Relaxed structures from a DFT study of these cases:
- a 2-atom In cluster on Ag(111)
- a single In adatom on Ag(111)
- a 3-atom In cluster on Ag(111)
- a 4-atom In cluster on Ag(111)
- a 5-atom In cluster on Ag(111)
- a 6-atom In cluster on Ag(111)

They can include metastable forms and reference structures, such as a clean host or a free molecule. Learned potentials proposed many of the starting structures, and made any amorphous part.

A slab (Ag64In4), relaxed in r2SCAN+rVV10 with the first 32 atoms held:
68
Lattice="11.5315 0 0 5.7657 9.9866 0 0 0 25.6" pbc="T T F"
Ag 1.441 0.832 2
Ag 4.324 0.832 2
Ag 7.207 0.832 2
Ag 10.09 0.832 2
Ag 2.883 3.329 2
Ag 5.766 3.329 2
Ag 8.649 3.329 2
Ag 11.532 3.329 2
Ag 4.324 5.826 2
Ag 7.207 5.826 2
Ag 10.09 5.826 2
Ag 12.973 5.826 2
Ag 5.766 8.322 2
Ag 8.649 8.322 2
Ag 11.532 8.322 2
Ag 14.414 8.322 2
Ag 2.883 1.664 4.354
Ag 5.766 1.664 4.354
Ag 8.649 1.664 4.354
Ag 11.532 1.664 4.354
Ag 4.324 4.161 4.354
Ag 7.207 4.161 4.354
Ag 10.09 4.161 4.354
Ag 12.973 4.161 4.354
Ag 5.766 6.658 4.354
Ag 8.649 6.658 4.354
Ag 11.532 6.658 4.354
Ag 14.414 6.658 4.354
Ag 7.207 9.154 4.354
Ag 10.09 9.154 4.354
Ag 12.973 9.154 4.354
Ag 15.856 9.154 4.354
Ag 0.005 0.001 6.67
Ag 2.885 0 6.67
Ag 1.444 2.498 6.684
Ag 4.326 2.499 6.67
Ag 7.209 2.501 6.691
Ag 10.092 2.499 6.67
Ag 2.887 4.995 6.67
Ag 5.766 4.993 6.691
Ag 8.654 4.994 6.691
Ag 11.533 4.993 6.67
Ag 4.331 7.49 6.691
Ag 7.209 7.494 6.691
Ag 10.09 7.488 6.691
Ag 12.976 7.496 6.657
Ag 11.538 9.984 6.657
Ag 14.412 9.986 6.657
Ag 1.45 0.803 9.024
Ag 4.386 0.799 8.981
Ag 7.21 0.827 9.016
Ag 10.034 0.8 8.982
Ag 5.768 3.324 9.048
Ag 8.646 3.325 9.044
Ag 11.504 3.34 9.024
Ag 2.909 3.352 9.024
Ag 4.325 5.834 9.044
Ag 7.21 5.827 9.015
Ag 10.099 5.829 9.048
Ag 12.976 5.894 8.982
Ag 5.764 8.327 9.048
Ag 8.659 8.322 9.045
Ag 11.541 8.327 9.016
Ag 14.411 8.327 9.016
In 3.162 1.544 11.277
In 11.29 1.489 11.278
In 12.946 4.461 11.277
In 1.445 2.498 13.545

A slab (Ag64In4), relaxed in r2SCAN+rVV10 with the first 32 atoms held:
68
Lattice="11.5315 0 0 5.7657 9.9866 0 0 0 25.6" pbc="T T F"
Ag 1.441 0.832 2
Ag 4.324 0.832 2
Ag 7.207 0.832 2
Ag 10.09 0.832 2
Ag 2.883 3.329 2
Ag 5.766 3.329 2
Ag 8.649 3.329 2
Ag 11.532 3.329 2
Ag 4.324 5.826 2
Ag 7.207 5.826 2
Ag 10.09 5.826 2
Ag 12.973 5.826 2
Ag 5.766 8.322 2
Ag 8.649 8.322 2
Ag 11.532 8.322 2
Ag 14.414 8.322 2
Ag 2.883 1.664 4.354
Ag 5.766 1.664 4.354
Ag 8.649 1.664 4.354
Ag 11.532 1.664 4.354
Ag 4.324 4.161 4.354
Ag 7.207 4.161 4.354
Ag 10.09 4.161 4.354
Ag 12.973 4.161 4.354
Ag 5.766 6.658 4.354
Ag 8.649 6.658 4.354
Ag 11.532 6.658 4.354
Ag 14.414 6.658 4.354
Ag 7.207 9.154 4.354
Ag 10.09 9.154 4.354
Ag 12.973 9.154 4.354
Ag 15.856 9.154 4.354
Ag 0.002 0 6.669
Ag 5.768 0.001 6.668
Ag 1.446 2.496 6.674
Ag 4.331 2.501 6.668
Ag 7.205 2.502 6.669
Ag 10.09 2.496 6.674
Ag 2.885 4.994 6.669
Ag 5.767 5.001 6.704
Ag 8.65 4.994 6.669
Ag 11.533 4.997 6.674
Ag 4.332 7.487 6.705
Ag 7.203 7.488 6.704
Ag 10.087 7.493 6.669
Ag 12.98 7.493 6.668
Ag 8.65 9.981 6.668
Ag 14.418 9.982 6.669
Ag 1.485 0.803 9.008
Ag 4.339 0.825 9.013
Ag 7.197 0.826 9.013
Ag 10.051 0.805 9.01
Ag 2.93 3.306 9.007
Ag 5.767 3.324 9.022
Ag 8.606 3.309 9.01
Ag 11.534 3.329 9.003
Ag 10.087 5.877 9.008
Ag 12.976 5.877 9.007
Ag 8.655 8.325 9.023
Ag 11.533 8.338 9.013
Ag 14.411 8.326 9.023
Ag 4.315 5.82 9.068
Ag 7.216 5.821 9.064
Ag 5.767 8.333 9.066
In 11.54 1.339 11.286
In 9.82 4.323 11.285
In 13.274 4.333 11.287
In 11.547 3.335 13.507

A slab (Ag64In4), relaxed in RPBE with the first 32 atoms held:
68
Lattice="11.9102 0 0 5.9551 10.3145 0 0 0 26.4407" pbc="T T F"
Ag 1.488 0.859 2.066
Ag 4.466 0.859 2.066
Ag 7.444 0.859 2.066
Ag 10.421 0.859 2.066
Ag 2.978 3.438 2.066
Ag 5.955 3.438 2.066
Ag 8.933 3.438 2.066
Ag 11.911 3.438 2.066
Ag 4.466 6.017 2.066
Ag 7.444 6.017 2.066
Ag 10.421 6.017 2.066
Ag 13.399 6.017 2.066
Ag 5.955 8.595 2.066
Ag 8.933 8.595 2.066
Ag 11.911 8.595 2.066
Ag 14.887 8.595 2.066
Ag 2.978 1.719 4.497
Ag 5.955 1.719 4.497
Ag 8.933 1.719 4.497
Ag 11.911 1.719 4.497
Ag 4.466 4.298 4.497
Ag 7.444 4.298 4.497
Ag 10.421 4.298 4.497
Ag 13.399 4.298 4.497
Ag 5.955 6.877 4.497
Ag 8.933 6.877 4.497
Ag 11.911 6.877 4.497
Ag 14.887 6.877 4.497
Ag 7.444 9.455 4.497
Ag 10.421 9.455 4.497
Ag 13.399 9.455 4.497
Ag 16.377 9.455 4.497
Ag 5.957 0.003 6.894
Ag 8.934 0.013 6.903
Ag 11.908 0 6.893
Ag 1.499 2.579 6.888
Ag 4.47 2.578 6.894
Ag 7.438 2.575 6.897
Ag 10.419 2.581 6.906
Ag 2.981 5.159 6.886
Ag 5.967 5.152 6.903
Ag 8.933 5.153 6.906
Ag 11.91 5.157 6.899
Ag 4.475 7.741 6.896
Ag 7.443 7.734 6.892
Ag 10.427 7.744 6.888
Ag 13.403 7.738 6.886
Ag 8.919 10.307 6.87
Ag 4.412 0.828 9.273
Ag 1.457 0.891 9.306
Ag 7.463 0.857 9.349
Ag 10.423 0.862 9.333
Ag 8.929 3.436 9.33
Ag 2.993 3.498 9.318
Ag 5.963 3.456 9.348
Ag 11.92 3.452 9.325
Ag 4.478 6.031 9.311
Ag 7.447 6.017 9.333
Ag 10.439 6.017 9.325
Ag 13.413 6.024 9.311
Ag 8.944 8.552 9.306
Ag 11.97 8.578 9.318
Ag 14.906 8.598 9.311
Ag 5.939 8.586 9.363
In 5.95 1.72 11.766
In 2.76 2.041 11.824
In 10.591 9.11 11.823
In 7.447 9.457 11.76

A slab (Ag64In4), relaxed in PBEsol with the first 32 atoms held:
68
Lattice="11.467 0 0 5.7335 9.9307 0 0 0 25.4569" pbc="T T F"
Ag 1.433 0.827 1.989
Ag 4.3 0.827 1.989
Ag 7.167 0.827 1.989
Ag 10.034 0.827 1.989
Ag 2.867 3.31 1.989
Ag 5.734 3.31 1.989
Ag 8.601 3.31 1.989
Ag 11.467 3.31 1.989
Ag 4.3 5.793 1.989
Ag 7.167 5.793 1.989
Ag 10.034 5.793 1.989
Ag 12.901 5.793 1.989
Ag 5.734 8.275 1.989
Ag 8.601 8.275 1.989
Ag 11.467 8.275 1.989
Ag 14.333 8.275 1.989
Ag 2.867 1.655 4.33
Ag 5.734 1.655 4.33
Ag 8.601 1.655 4.33
Ag 11.467 1.655 4.33
Ag 4.3 4.138 4.33
Ag 7.167 4.138 4.33
Ag 10.034 4.138 4.33
Ag 12.901 4.138 4.33
Ag 5.734 6.621 4.33
Ag 8.601 6.621 4.33
Ag 11.467 6.621 4.33
Ag 14.333 6.621 4.33
Ag 7.167 9.103 4.33
Ag 10.034 9.103 4.33
Ag 12.9 9.103 4.33
Ag 15.767 9.103 4.33
Ag 5.741 -0.001 6.63
Ag 8.604 0.007 6.647
Ag 1.44 2.488 6.626
Ag 4.304 2.489 6.629
Ag 7.163 2.48 6.64
Ag 2.869 4.971 6.63
Ag 5.742 4.965 6.647
Ag 11.468 4.966 6.647
Ag 7.159 7.441 6.631
Ag 12.906 7.447 6.63
Ag 4.305 7.45 6.638
Ag 10.042 7.451 6.627
Ag 8.58 9.919 6.601
Ag 17.191 9.926 6.631
Ag 10.031 2.483 6.655
Ag 8.599 4.962 6.655
Ag 4.248 0.797 8.867
Ag 1.393 0.859 8.918
Ag 8.608 8.223 8.919
Ag 7.191 0.823 8.978
Ag 10.032 0.829 8.984
Ag 5.742 3.334 8.976
Ag 8.6 3.309 8.983
Ag 11.473 3.324 8.977
Ag 2.877 3.371 8.952
Ag 4.308 5.804 8.962
Ag 7.167 5.79 8.984
Ag 10.048 5.79 8.976
Ag 12.912 5.799 8.967
Ag 5.707 8.26 8.991
Ag 11.525 8.254 8.952
Ag 14.347 8.277 8.962
In 7.161 9.101 11.249
In 5.725 1.656 11.254
In 2.686 1.911 11.31
In 10.163 8.827 11.309

A slab (Ag64In4), relaxed in RPBE with the first 32 atoms held:
68
Lattice="11.9102 0 0 5.9551 10.3145 0 0 0 26.4407" pbc="T T F"
Ag 1.488 0.859 2.066
Ag 4.466 0.859 2.066
Ag 7.444 0.859 2.066
Ag 10.421 0.859 2.066
Ag 2.978 3.438 2.066
Ag 5.955 3.438 2.066
Ag 8.933 3.438 2.066
Ag 11.911 3.438 2.066
Ag 4.466 6.017 2.066
Ag 7.444 6.017 2.066
Ag 10.421 6.017 2.066
Ag 13.399 6.017 2.066
Ag 5.955 8.595 2.066
Ag 8.933 8.595 2.066
Ag 11.911 8.595 2.066
Ag 14.887 8.595 2.066
Ag 2.978 1.719 4.497
Ag 5.955 1.719 4.497
Ag 8.933 1.719 4.497
Ag 11.911 1.719 4.497
Ag 4.466 4.298 4.497
Ag 7.444 4.298 4.497
Ag 10.421 4.298 4.497
Ag 13.399 4.298 4.497
Ag 5.955 6.877 4.497
Ag 8.933 6.877 4.497
Ag 11.911 6.877 4.497
Ag 14.887 6.877 4.497
Ag 7.444 9.455 4.497
Ag 10.421 9.455 4.497
Ag 13.399 9.455 4.497
Ag 16.377 9.455 4.497
Ag 0.003 0.003 6.885
Ag 2.976 0.002 6.885
Ag 5.954 0 6.874
Ag 8.934 0.001 6.874
Ag 1.489 2.579 6.894
Ag 4.463 2.579 6.885
Ag 7.443 2.585 6.902
Ag 10.424 2.579 6.885
Ag 2.977 5.155 6.885
Ag 5.952 5.155 6.902
Ag 8.936 5.156 6.902
Ag 11.911 5.154 6.885
Ag 4.473 7.733 6.902
Ag 7.444 7.739 6.902
Ag 10.417 7.732 6.902
Ag 13.4 7.735 6.875
Ag 1.493 0.837 9.33
Ag 4.516 0.831 9.296
Ag 10.373 0.831 9.296
Ag 7.444 0.852 9.294
Ag 5.952 3.431 9.335
Ag 8.933 3.431 9.332
Ag 11.889 3.446 9.33
Ag 2.996 3.453 9.33
Ag 4.461 6.021 9.332
Ag 7.444 6.017 9.301
Ag 10.43 6.018 9.335
Ag 13.399 6.073 9.297
Ag 5.951 8.602 9.335
Ag 8.94 8.599 9.332
Ag 11.917 8.599 9.295
Ag 14.882 8.599 9.295
In 3.249 1.589 11.686
In 11.663 1.551 11.685
In 13.378 4.596 11.686
In 1.49 2.577 14.12

A slab (Ag64In4), relaxed in PBEsol with the first 32 atoms held:
68
Lattice="11.467 0 0 5.7335 9.9307 0 0 0 25.4569" pbc="T T F"
Ag 1.433 0.827 1.989
Ag 4.3 0.827 1.989
Ag 7.167 0.827 1.989
Ag 10.034 0.827 1.989
Ag 2.867 3.31 1.989
Ag 5.734 3.31 1.989
Ag 8.601 3.31 1.989
Ag 11.467 3.31 1.989
Ag 4.3 5.793 1.989
Ag 7.167 5.793 1.989
Ag 10.034 5.793 1.989
Ag 12.901 5.793 1.989
Ag 5.734 8.275 1.989
Ag 8.601 8.275 1.989
Ag 11.467 8.275 1.989
Ag 14.333 8.275 1.989
Ag 2.867 1.655 4.33
Ag 5.734 1.655 4.33
Ag 8.601 1.655 4.33
Ag 11.467 1.655 4.33
Ag 4.3 4.138 4.33
Ag 7.167 4.138 4.33
Ag 10.034 4.138 4.33
Ag 12.901 4.138 4.33
Ag 5.734 6.621 4.33
Ag 8.601 6.621 4.33
Ag 11.467 6.621 4.33
Ag 14.333 6.621 4.33
Ag 7.167 9.103 4.33
Ag 10.034 9.103 4.33
Ag 12.9 9.103 4.33
Ag 15.767 9.103 4.33
Ag 0.002 0.001 6.634
Ag 2.866 0 6.633
Ag 1.434 2.483 6.65
Ag 4.299 2.484 6.633
Ag 10.035 2.483 6.633
Ag 2.868 4.965 6.633
Ag 11.467 4.963 6.633
Ag 12.901 7.453 6.619
Ag 11.472 9.928 6.619
Ag 14.33 9.928 6.619
Ag 7.166 2.486 6.651
Ag 5.732 4.964 6.653
Ag 8.603 4.964 6.653
Ag 4.304 7.447 6.651
Ag 10.032 7.445 6.651
Ag 7.167 7.451 6.653
Ag 4.36 0.793 8.929
Ag 9.975 0.794 8.93
Ag 12.901 5.862 8.93
Ag 1.439 0.796 8.974
Ag 7.167 0.821 8.957
Ag 2.892 3.331 8.974
Ag 5.734 3.304 8.99
Ag 8.596 3.305 8.987
Ag 11.438 3.322 8.974
Ag 4.298 5.8 8.987
Ag 7.168 5.793 8.957
Ag 10.039 5.796 8.99
Ag 5.729 8.279 8.99
Ag 8.608 8.274 8.987
Ag 11.474 8.279 8.957
Ag 14.329 8.28 8.957
In 3.137 1.529 11.212
In 11.224 1.486 11.213
In 12.877 4.434 11.212
In 1.435 2.482 13.486

A slab (Ag64In5), relaxed in r2SCAN+rVV10 with the first 32 atoms held:
69
Lattice="11.5315 0 0 5.7657 9.9866 0 0 0 25.6" pbc="T T F"
Ag 1.441 0.832 2
Ag 4.324 0.832 2
Ag 7.207 0.832 2
Ag 10.09 0.832 2
Ag 2.883 3.329 2
Ag 5.766 3.329 2
Ag 8.649 3.329 2
Ag 11.532 3.329 2
Ag 4.324 5.826 2
Ag 7.207 5.826 2
Ag 10.09 5.826 2
Ag 12.973 5.826 2
Ag 5.766 8.322 2
Ag 8.649 8.322 2
Ag 11.532 8.322 2
Ag 14.414 8.322 2
Ag 2.883 1.664 4.354
Ag 5.766 1.664 4.354
Ag 8.649 1.664 4.354
Ag 11.532 1.664 4.354
Ag 4.324 4.161 4.354
Ag 7.207 4.161 4.354
Ag 10.09 4.161 4.354
Ag 12.973 4.161 4.354
Ag 5.766 6.658 4.354
Ag 8.649 6.658 4.354
Ag 11.532 6.658 4.354
Ag 14.414 6.658 4.354
Ag 7.207 9.154 4.354
Ag 10.09 9.154 4.354
Ag 12.973 9.154 4.354
Ag 15.856 9.154 4.354
Ag 0.008 0.001 6.668
Ag 5.766 0.002 6.681
Ag 4.33 2.499 6.678
Ag 7.201 2.493 6.667
Ag 10.081 2.49 6.663
Ag 12.973 2.501 6.682
Ag 2.89 4.99 6.668
Ag 5.768 4.994 6.693
Ag 8.651 4.995 6.661
Ag 11.536 5.009 6.662
Ag 7.21 7.493 6.693
Ag 10.092 7.503 6.667
Ag 12.977 7.501 6.685
Ag 15.853 7.494 6.704
Ag 8.651 9.984 6.678
Ag 14.41 9.982 6.685
Ag 1.48 0.817 9.018
Ag 4.327 0.835 9.029
Ag 7.178 0.819 9.038
Ag 10.111 0.789 8.997
Ag 2.919 3.308 9.022
Ag 5.761 3.324 9.04
Ag 8.594 3.341 8.986
Ag 11.489 3.357 8.961
Ag 4.337 5.821 9.047
Ag 7.202 5.832 9.037
Ag 13.024 5.833 8.994
Ag 10.056 5.872 8.985
Ag 5.778 8.319 9.045
Ag 8.654 8.334 9.042
Ag 11.531 8.36 9.039
Ag 14.411 8.327 9.069
In 8.57 1.548 11.355
In 11.648 1.538 11.373
In 13.148 4.131 11.377
In 9.861 4.302 11.383
In 11.605 6.786 11.352

A slab (Ag64In5), relaxed in r2SCAN+rVV10 with the first 32 atoms held:
69
Lattice="11.5315 0 0 5.7657 9.9866 0 0 0 25.6" pbc="T T F"
Ag 1.441 0.832 2
Ag 4.324 0.832 2
Ag 7.207 0.832 2
Ag 10.09 0.832 2
Ag 2.883 3.329 2
Ag 5.766 3.329 2
Ag 8.649 3.329 2
Ag 11.532 3.329 2
Ag 4.324 5.826 2
Ag 7.207 5.826 2
Ag 10.09 5.826 2
Ag 12.973 5.826 2
Ag 5.766 8.322 2
Ag 8.649 8.322 2
Ag 11.532 8.322 2
Ag 14.414 8.322 2
Ag 2.883 1.664 4.354
Ag 5.766 1.664 4.354
Ag 8.649 1.664 4.354
Ag 11.532 1.664 4.354
Ag 4.324 4.161 4.354
Ag 7.207 4.161 4.354
Ag 10.09 4.161 4.354
Ag 12.973 4.161 4.354
Ag 5.766 6.658 4.354
Ag 8.649 6.658 4.354
Ag 11.532 6.658 4.354
Ag 14.414 6.658 4.354
Ag 7.207 9.154 4.354
Ag 10.09 9.154 4.354
Ag 12.973 9.154 4.354
Ag 15.856 9.154 4.354
Ag 2.887 0.018 6.643
Ag 4.33 2.504 6.672
Ag 7.214 2.49 6.694
Ag 10.093 2.49 6.694
Ag 12.975 2.504 6.672
Ag 2.887 4.997 6.7
Ag 5.772 4.989 6.686
Ag 8.653 4.996 6.679
Ag 11.535 4.99 6.686
Ag 7.211 7.485 6.666
Ag 10.095 7.486 6.667
Ag 12.984 7.489 6.682
Ag 15.853 7.489 6.682
Ag 5.769 9.981 6.68
Ag 11.537 9.981 6.681
Ag 14.419 9.985 6.696
Ag 10.072 0.843 9.05
Ag 1.434 0.881 8.996
Ag 4.343 0.88 8.996
Ag 2.89 3.337 9.041
Ag 5.78 3.328 9.042
Ag 8.656 3.321 9.032
Ag 11.532 3.331 9.042
Ag 4.334 5.812 9.046
Ag 7.218 5.783 9.026
Ag 10.092 5.784 9.025
Ag 12.978 5.814 9.047
Ag 5.748 8.281 9.008
Ag 11.563 8.281 9.01
Ag 8.654 8.371 8.964
Ag 7.24 0.842 9.052
Ag 14.423 8.318 9.067
In 5.907 0.006 11.368
In 2.884 0.257 11.405
In 7.163 7.308 11.388
In 10.15 7.318 11.386
In 17.162 9.983 11.367

A slab (Ag64In5), relaxed in r2SCAN+rVV10 with the first 32 atoms held:
69
Lattice="11.5315 0 0 5.7657 9.9866 0 0 0 25.6" pbc="T T F"
Ag 1.441 0.832 2
Ag 4.324 0.832 2
Ag 7.207 0.832 2
Ag 10.09 0.832 2
Ag 2.883 3.329 2
Ag 5.766 3.329 2
Ag 8.649 3.329 2
Ag 11.532 3.329 2
Ag 4.324 5.826 2
Ag 7.207 5.826 2
Ag 10.09 5.826 2
Ag 12.973 5.826 2
Ag 5.766 8.322 2
Ag 8.649 8.322 2
Ag 11.532 8.322 2
Ag 14.414 8.322 2
Ag 2.883 1.664 4.354
Ag 5.766 1.664 4.354
Ag 8.649 1.664 4.354
Ag 11.532 1.664 4.354
Ag 4.324 4.161 4.354
Ag 7.207 4.161 4.354
Ag 10.09 4.161 4.354
Ag 12.973 4.161 4.354
Ag 5.766 6.658 4.354
Ag 8.649 6.658 4.354
Ag 11.532 6.658 4.354
Ag 14.414 6.658 4.354
Ag 7.207 9.154 4.354
Ag 10.09 9.154 4.354
Ag 12.973 9.154 4.354
Ag 15.856 9.154 4.354
Ag 8.67 0.012 6.644
Ag 2.887 0.002 6.691
Ag 1.446 2.499 6.699
Ag 4.332 2.497 6.688
Ag 7.211 2.503 6.671
Ag 10.094 2.506 6.681
Ag 2.886 5 6.688
Ag 5.762 4.991 6.705
Ag 8.651 4.996 6.686
Ag 11.536 4.996 6.691
Ag 4.331 7.49 6.671
Ag 7.211 7.49 6.686
Ag 10.087 7.488 6.675
Ag 12.968 7.491 6.668
Ag 5.776 9.985 6.681
Ag 11.53 9.982 6.668
Ag 1.471 0.841 9.048
Ag 4.307 0.846 9.042
Ag 7.233 0.818 8.953
Ag 10.169 0.878 9.025
Ag 2.901 3.339 9.027
Ag 8.665 3.371 9.041
Ag 11.554 3.35 9.048
Ag 7.209 5.827 9.03
Ag 10.088 5.821 9.045
Ag 12.976 5.803 9.042
Ag 5.81 8.315 9.04
Ag 8.643 8.323 9.045
Ag 11.479 8.292 9.026
Ag 14.415 8.351 8.953
Ag 5.782 3.325 9.058
Ag 4.329 5.841 9.058
In 5.764 0.142 11.327
In 8.554 1.747 11.322
In 13.092 7.418 11.326
In 15.88 9.03 11.322
In 13.704 9.577 13.507

A slab (Ag64In5), relaxed in r2SCAN+rVV10 with the first 32 atoms held:
69
Lattice="11.5315 0 0 5.7657 9.9866 0 0 0 25.6" pbc="T T F"
Ag 1.441 0.832 2
Ag 4.324 0.832 2
Ag 7.207 0.832 2
Ag 10.09 0.832 2
Ag 2.883 3.329 2
Ag 5.766 3.329 2
Ag 8.649 3.329 2
Ag 11.532 3.329 2
Ag 4.324 5.826 2
Ag 7.207 5.826 2
Ag 10.09 5.826 2
Ag 12.973 5.826 2
Ag 5.766 8.322 2
Ag 8.649 8.322 2
Ag 11.532 8.322 2
Ag 14.414 8.322 2
Ag 2.883 1.664 4.354
Ag 5.766 1.664 4.354
Ag 8.649 1.664 4.354
Ag 11.532 1.664 4.354
Ag 4.324 4.161 4.354
Ag 7.207 4.161 4.354
Ag 10.09 4.161 4.354
Ag 12.973 4.161 4.354
Ag 5.766 6.658 4.354
Ag 8.649 6.658 4.354
Ag 11.532 6.658 4.354
Ag 14.414 6.658 4.354
Ag 7.207 9.154 4.354
Ag 10.09 9.154 4.354
Ag 12.973 9.154 4.354
Ag 15.856 9.154 4.354
Ag 1.46 2.508 6.639
Ag 4.331 2.494 6.68
Ag 7.209 2.498 6.692
Ag 10.084 2.49 6.667
Ag 5.767 4.994 6.696
Ag 8.652 4.99 6.69
Ag 11.531 4.999 6.669
Ag 14.413 5.001 6.68
Ag 4.325 7.491 6.693
Ag 7.207 7.496 6.69
Ag 10.082 7.486 6.706
Ag 12.971 7.491 6.687
Ag 8.655 9.984 6.669
Ag 11.532 9.985 6.687
Ag 14.408 9.981 6.675
Ag 17.288 9.984 6.666
Ag 1.439 0.859 8.941
Ag 11.552 3.313 8.946
Ag 4.364 0.826 9.044
Ag 7.199 0.831 9.043
Ag 10.033 0.797 9.028
Ag 5.789 3.337 9.045
Ag 2.953 3.37 9.026
Ag 4.338 5.84 9.042
Ag 7.217 5.836 9.027
Ag 12.981 5.864 9.043
Ag 11.526 8.323 9.031
Ag 14.404 8.313 9.048
Ag 8.629 3.339 9.05
Ag 10.099 5.82 9.059
Ag 5.761 8.299 9.051
Ag 8.647 8.337 9.061
In 2.885 1.541 11.324
In 10.113 2.624 11.334
In 12.865 4.235 11.327
In 5.906 9.928 11.333
In 12.269 2.096 13.559

A slab (Ag64In5), relaxed in RPBE with the first 32 atoms held:
69
Lattice="11.9102 0 0 5.9551 10.3145 0 0 0 26.4407" pbc="T T F"
Ag 1.488 0.859 2.066
Ag 4.466 0.859 2.066
Ag 7.444 0.859 2.066
Ag 10.421 0.859 2.066
Ag 2.978 3.438 2.066
Ag 5.955 3.438 2.066
Ag 8.933 3.438 2.066
Ag 11.911 3.438 2.066
Ag 4.466 6.017 2.066
Ag 7.444 6.017 2.066
Ag 10.421 6.017 2.066
Ag 13.399 6.017 2.066
Ag 5.955 8.595 2.066
Ag 8.933 8.595 2.066
Ag 11.911 8.595 2.066
Ag 14.887 8.595 2.066
Ag 2.978 1.719 4.497
Ag 5.955 1.719 4.497
Ag 8.933 1.719 4.497
Ag 11.911 1.719 4.497
Ag 4.466 4.298 4.497
Ag 7.444 4.298 4.497
Ag 10.421 4.298 4.497
Ag 13.399 4.298 4.497
Ag 5.955 6.877 4.497
Ag 8.933 6.877 4.497
Ag 11.911 6.877 4.497
Ag 14.887 6.877 4.497
Ag 7.444 9.455 4.497
Ag 10.421 9.455 4.497
Ag 13.399 9.455 4.497
Ag 16.377 9.455 4.497
Ag 0.003 0.003 6.885
Ag 5.955 -0.001 6.891
Ag 4.468 2.584 6.889
Ag 7.439 2.575 6.881
Ag 10.415 2.573 6.883
Ag 13.393 2.581 6.895
Ag 2.975 5.153 6.885
Ag 5.954 5.159 6.903
Ag 8.94 5.153 6.883
Ag 11.912 5.165 6.884
Ag 7.442 7.735 6.903
Ag 10.422 7.741 6.881
Ag 13.403 7.739 6.896
Ag 16.373 7.738 6.912
Ag 8.928 10.31 6.89
Ag 14.886 10.308 6.895
Ag 1.524 0.845 9.314
Ag 7.416 0.844 9.325
Ag 10.43 0.823 9.306
Ag 4.47 0.857 9.308
Ag 3.008 3.413 9.311
Ag 5.952 3.429 9.324
Ag 8.883 3.437 9.299
Ag 11.874 3.459 9.282
Ag 4.47 6.005 9.331
Ag 7.443 6.017 9.324
Ag 13.435 6.027 9.308
Ag 10.397 6.06 9.299
Ag 5.966 8.597 9.331
Ag 8.939 8.602 9.325
Ag 11.909 8.627 9.324
Ag 14.88 8.599 9.353
In 8.792 1.541 11.786
In 12.038 1.536 11.78
In 13.625 4.272 11.78
In 10.182 4.434 11.779
In 11.991 7.084 11.784

A slab (Ag64In5), relaxed in PBEsol with the first 32 atoms held:
69
Lattice="11.467 0 0 5.7335 9.9307 0 0 0 25.4569" pbc="T T F"
Ag 1.433 0.827 1.989
Ag 4.3 0.827 1.989
Ag 7.167 0.827 1.989
Ag 10.034 0.827 1.989
Ag 2.867 3.31 1.989
Ag 5.734 3.31 1.989
Ag 8.601 3.31 1.989
Ag 11.467 3.31 1.989
Ag 4.3 5.793 1.989
Ag 7.167 5.793 1.989
Ag 10.034 5.793 1.989
Ag 12.901 5.793 1.989
Ag 5.734 8.275 1.989
Ag 8.601 8.275 1.989
Ag 11.467 8.275 1.989
Ag 14.333 8.275 1.989
Ag 2.867 1.655 4.33
Ag 5.734 1.655 4.33
Ag 8.601 1.655 4.33
Ag 11.467 1.655 4.33
Ag 4.3 4.138 4.33
Ag 7.167 4.138 4.33
Ag 10.034 4.138 4.33
Ag 12.901 4.138 4.33
Ag 5.734 6.621 4.33
Ag 8.601 6.621 4.33
Ag 11.467 6.621 4.33
Ag 14.333 6.621 4.33
Ag 7.167 9.103 4.33
Ag 10.034 9.103 4.33
Ag 12.9 9.103 4.33
Ag 15.767 9.103 4.33
Ag 0.008 0.001 6.627
Ag 5.734 0.002 6.64
Ag 4.306 2.485 6.638
Ag 7.16 2.479 6.626
Ag 10.025 2.476 6.622
Ag 12.9 2.487 6.641
Ag 2.874 4.962 6.628
Ag 8.603 4.967 6.62
Ag 11.471 4.981 6.621
Ag 10.036 7.461 6.627
Ag 12.905 7.459 6.644
Ag 8.603 9.929 6.637
Ag 14.329 9.926 6.644
Ag 5.735 4.966 6.652
Ag 7.17 7.451 6.653
Ag 15.764 7.452 6.663
Ag 10.054 0.785 8.934
Ag 8.546 3.322 8.924
Ag 11.424 3.338 8.899
Ag 10 5.839 8.922
Ag 12.951 5.8 8.932
Ag 1.472 0.812 8.955
Ag 4.303 0.83 8.966
Ag 7.137 0.814 8.975
Ag 2.903 3.29 8.959
Ag 5.729 3.305 8.977
Ag 4.312 5.788 8.984
Ag 7.162 5.799 8.974
Ag 5.746 8.272 8.982
Ag 8.606 8.288 8.979
Ag 11.467 8.313 8.976
Ag 14.331 8.28 9.006
In 8.522 1.539 11.279
In 11.583 1.529 11.297
In 13.074 4.108 11.301
In 9.806 4.278 11.307
In 11.54 6.748 11.277
